At the PBEsol level, tetragonal AlY2Zn [P4/mmm] shows a stiffness matrix element C13 of 54.85 GPa, a stiffness matrix element C33 of 98.00 GPa, a stiffness matrix element C44 of 63.20 GPa, a Hill-averaged Poisson ratio of 0.248, a longitudinal sound velocity vl (polycrystalline) of 4.937 km/s and an aggregate shear-wave velocity VS of 2.859 km/s.

At the r2SCAN level, rhombohedral Co8V5 [R-3m] (remark: doubtful) shows a stiffness matrix element C13 of 87.85 GPa, a stiffness matrix element C33 of 272.3 GPa, a stiffness matrix element C44 of 74.27 GPa, a maximum site-projected spin moment of 1.829 Bohr magnetons, a Hill-averaged Poisson ratio of 0.272 and a longitudinal sound velocity vl (polycrystalline) of 6.089 km/s.

According to PBEsol, tetragonal CoNi4 [I4/m] has a stiffness matrix element C13 of 185.3 GPa, a stiffness matrix element C33 of 328.4 GPa, a stiffness matrix element C44 of 162.6 GPa, a maximum site-projected spin moment of 1.746 Bohr magnetons, a Hill-averaged Poisson ratio of 0.286 and a longitudinal sound velocity vl (polycrystalline) of 6.432 km/s.

According to rVV10, rhombohedral Nb3Te8V [R-3m] (remark: not the ground state) has a stiffness matrix element C13 of 14.66 GPa, a stiffness matrix element C33 of 47.89 GPa, a stiffness matrix element C44 of 9.28 GPa, a maximum site-projected spin moment of 1.693 Bohr magnetons and a Hill-averaged Poisson ratio of 0.265.

At the PBEsol level, tetragonal ScV2 [I4/mmm] shows a stiffness matrix element C13 of 72.24 GPa, a stiffness matrix element C33 of 196.6 GPa, a stiffness matrix element C44 of 46.85 GPa, a Hill-averaged Poisson ratio of 0.296, a longitudinal sound velocity vl (polycrystalline) of 6.114 km/s and an aggregate shear-wave velocity VS of 3.293 km/s.

At the PBEsol level, tetragonal AuFe2Pd3 [P4/mmm] shows a stiffness matrix element C13 of 159.8 GPa, a stiffness matrix element C33 of 254.2 GPa, a stiffness matrix element C44 of 86.20 GPa, a maximum site-projected spin moment of 2.999 Bohr magnetons, a Hill-averaged Poisson ratio of 0.341 and a longitudinal sound velocity vl (polycrystalline) of 4.777 km/s.

At the PBEsol level, MnCo4Te6 [R-3] (remark: not the ground state) shows a stiffness matrix element C13 of 76.68 GPa, a stiffness matrix element C33 of 133.7 GPa, a stiffness matrix element C44 of 54.13 GPa, a max. Γ phonon freq. (computed cell) of 224.9 cm⁻¹, a maximum site-projected spin moment of 2.729 Bohr magnetons and an excess enthalpy over a mechanical mixture of R-3 Co5Te6 and R-3 Mn5Te6 of 16.27 meV atom⁻¹.

According to PBEsol, rhombohedral ordered Mg0.4Zn0.6Se0.8Te0.2 [R3m] has a stiffness matrix element C13 of 33.43 GPa, a stiffness matrix element C33 of 98.63 GPa, a stiffness matrix element C44 of 11.95 GPa, a Hill-averaged Poisson ratio of 0.346, a longitudinal sound velocity vl (polycrystalline) of 4.104 km/s and an aggregate shear-wave velocity VS of 1.994 km/s.

At the PBEsol level, tetragonal Al2InNP2 [I-4m2] shows a stiffness matrix element C13 of 77.14 GPa, a stiffness matrix element C33 of 105.6 GPa, a stiffness matrix element C44 of 50.71 GPa, a Hill-averaged Poisson ratio of 0.305, an empirically predicted hardness HV of 6.623 GPa and a longitudinal sound velocity vl (polycrystalline) of 6.376 km/s.

At the PBEsol level, rhombohedral Co7Ir [R-3m] shows a stiffness matrix element C13 of 125.0 GPa, a stiffness matrix element C33 of 447.7 GPa, a stiffness matrix element C44 of 105.1 GPa, a maximum site-projected spin moment of 1.714 Bohr magnetons, a Hill-averaged Poisson ratio of 0.283 and a longitudinal sound velocity vl (polycrystalline) of 5.999 km/s.

At the PBEsol level, tetragonal AlRh2Ta [P4/mmm] shows a stiffness matrix element C13 of 172.6 GPa, a stiffness matrix element C33 of 363.7 GPa, a stiffness matrix element C44 of 137.0 GPa, a Hill-averaged Poisson ratio of 0.287, a longitudinal sound velocity vl (polycrystalline) of 5.718 km/s and an aggregate shear-wave velocity VS of 3.125 km/s.

According to PBEsol, hexagonal LiO2Ta [P63/mmc] has a stiffness matrix element C13 of 48.84 GPa, a stiffness matrix element C33 of 257.7 GPa, a stiffness matrix element C44 of 65.61 GPa, a Hill-averaged Poisson ratio of 0.227, a longitudinal sound velocity vl (polycrystalline) of 5.811 km/s and an aggregate shear-wave velocity VS of 3.453 km/s.

At the PBEsol level, MnFeNi6 [P4/mmm] shows a stiffness matrix element C13 of 165.6 GPa, a stiffness matrix element C33 of 299.6 GPa, a stiffness matrix element C44 of 148.8 GPa, a maximum site-projected spin moment of 3.164 Bohr magnetons and a Hill-averaged Poisson ratio of 0.281.

At the PBEsol level, tetragonal Al4Co5Cr [P4/mmm] shows a stiffness matrix element C13 of 173.2 GPa, a stiffness matrix element C33 of 258.8 GPa, a stiffness matrix element C44 of 153.6 GPa, a maximum site-projected spin moment of 1.401 Bohr magnetons, a Hill-averaged Poisson ratio of 0.280 and a longitudinal sound velocity vl (polycrystalline) of 7.114 km/s.

At the PBEsol level, tetragonal Co2PdPt [P4/mmm] shows a stiffness matrix element C13 of 171.8 GPa, a stiffness matrix element C33 of 320.7 GPa, a stiffness matrix element C44 of 143.4 GPa, a maximum site-projected spin moment of 1.921 Bohr magnetons, a Hill-averaged Poisson ratio of 0.287 and a longitudinal sound velocity vl (polycrystalline) of 5.329 km/s.

According to PBEsol, tetragonal CuRh [I41/amd] has a stiffness matrix element C13 of 188.0 GPa, a stiffness matrix element C33 of 320.7 GPa, a stiffness matrix element C44 of 116.7 GPa, a Hill-averaged Poisson ratio of 0.339, a longitudinal sound velocity vl (polycrystalline) of 5.515 km/s and an aggregate shear-wave velocity VS of 2.720 km/s.

At the PBEsol level, trigonal C3Si2Ti [P3m1] shows a stiffness matrix element C13 of 92.15 GPa, a stiffness matrix element C33 of 422.2 GPa, a stiffness matrix element C44 of 32.33 GPa and a Hill-averaged Poisson ratio of 0.323.

At the HSE06 level, tetragonal Co4Pt5Zn [P4/mmm] (remark: doubtful: the cell isn't fully relaxed) shows a stiffness matrix element C13 of 119.5 GPa, a stiffness matrix element C33 of 203.6 GPa, a stiffness matrix element C44 of 83.52 GPa, a maximum site-projected spin moment of 2.454 Bohr magnetons and a Hill-averaged Poisson ratio of 0.323.

According to PBEsol, tetragonal BiCa2F [P4/nmm] has a stiffness matrix element C13 of 19.28 GPa, a stiffness matrix element C33 of 118.1 GPa, a stiffness matrix element C44 of 17.18 GPa, a Hill-averaged Poisson ratio of 0.261, a longitudinal sound velocity vl (polycrystalline) of 3.913 km/s and an aggregate shear-wave velocity VS of 2.224 km/s.

According to PBEsol, tetragonal AuGaSe2 [P42/m] has a stiffness matrix element C13 of 5.99 GPa, a stiffness matrix element C33 of 50.75 GPa, a stiffness matrix element C44 of 3.66 GPa, a Hill-averaged Poisson ratio of 0.251, a longitudinal sound velocity vl (polycrystalline) of 1.661 km/s and an aggregate shear-wave velocity VS of 0.958 km/s.

At the PBEsol level, orthorhombic Fe3InSn2 [Cmmm] (remark: not the ground state) shows a stiffness matrix element C13 of 52.47 GPa, a stiffness matrix element C33 of 237.8 GPa, a stiffness matrix element C44 of 60.25 GPa, a maximum site-projected spin moment of 1.836 Bohr magnetons, a Hill-averaged Poisson ratio of 0.261 and a longitudinal sound velocity vl (polycrystalline) of 5.023 km/s.

According to PBEsol, ZrInSn2 [P4/mmm] has a stiffness matrix element C13 of 49.49 GPa, a stiffness matrix element C33 of 165.8 GPa, a stiffness matrix element C44 of 27.91 GPa, a Hill-averaged Poisson ratio of 0.317, a longitudinal sound velocity vl (polycrystalline) of 3.931 km/s and an aggregate shear-wave velocity VS of 2.035 km/s.

At the PBEsol level, tetragonal ordered Cd0.25Hg0.25Zn0.5Te [P-4m2] shows a stiffness matrix element C13 of 38.27 GPa, a stiffness matrix element C33 of 61.36 GPa, a stiffness matrix element C44 of 24.90 GPa and a Hill-averaged Poisson ratio of 0.325.

At the PBEsol level, trigonal Ba2H2Se [P-3m1] shows a stiffness matrix element C13 of 23.57 GPa, a stiffness matrix element C33 of 60.75 GPa, a stiffness matrix element C44 of 20.81 GPa, a Hill-averaged Poisson ratio of 0.266, a longitudinal sound velocity vl (polycrystalline) of 3.620 km/s and an aggregate shear-wave velocity VS of 2.044 km/s.

According to PBEsol, tetragonal CoCu2 [I4/mmm] has a stiffness matrix element C13 of 152.7 GPa, a stiffness matrix element C33 of 235.6 GPa, a stiffness matrix element C44 of 105.8 GPa, a maximum site-projected spin moment of 1.571 Bohr magnetons and a Hill-averaged Poisson ratio of 0.340.

According to PBEsol, Nb4CrN5 [I4/m] has a stiffness matrix element C13 of 182.3 GPa, a stiffness matrix element C33 of 660.7 GPa, a stiffness matrix element C44 of 107.8 GPa, a maximum site-projected spin moment of 2.304 Bohr magnetons, a Hill-averaged Poisson ratio of 0.336 and a longitudinal sound velocity vl (polycrystalline) of 7.671 km/s.

According to PBEsol, tetragonal Co2IrNi [P4/mmm] has a stiffness matrix element C13 of 184.6 GPa, a stiffness matrix element C33 of 350.7 GPa, a stiffness matrix element C44 of 171.3 GPa, a maximum site-projected spin moment of 1.552 Bohr magnetons and a Hill-averaged Poisson ratio of 0.270.

According to PBEsol, rhombohedral Cl6LaNa3 [R-3] has a stiffness matrix element C13 of 16.87 GPa, a stiffness matrix element C33 of 37.77 GPa, a stiffness matrix element C44 of 10.74 GPa, a Hill-averaged Poisson ratio of 0.316, a longitudinal sound velocity vl (polycrystalline) of 3.526 km/s and an aggregate shear-wave velocity VS of 1.830 km/s.

At the rVV10 level, rhombohedral Te8VZr3 [R-3m] shows a stiffness matrix element C13 of 15.73 GPa, a stiffness matrix element C33 of 37.59 GPa, a stiffness matrix element C44 of 4.02 GPa, a maximum site-projected spin moment of 1.665 Bohr magnetons and a Hill-averaged Poisson ratio of 0.334.

At the rev-vdW-DF2 level, trigonal At2Cd [P-3m1] shows a stiffness matrix element C13 of 9.44 GPa, a stiffness matrix element C33 of 21.75 GPa, a stiffness matrix element C44 of 5.00 GPa and a Hill-averaged Poisson ratio of 0.304.

At the r2SCAN+rVV10 level, trigonal F6InScSn [P3] (remark: doubtful) shows a stiffness matrix element C13 of 11.22 GPa, a stiffness matrix element C33 of 17.96 GPa, a stiffness matrix element C44 of 15.01 GPa and a Hill-averaged Poisson ratio of 0.250.

According to PBEsol, trigonal Co3FeGa2 [P-3m1] has a stiffness matrix element C13 of 118.5 GPa, a stiffness matrix element C33 of 388.0 GPa, a stiffness matrix element C44 of 76.66 GPa, a maximum site-projected spin moment of 2.744 Bohr magnetons and a Hill-averaged Poisson ratio of 0.315.